| formula | space group | theory | calculated E$_{gap}$ [eV] |
|---|---|---|---|
| Lu3ScPb2Te2 | P3m1 | r2SCAN | 0.0 |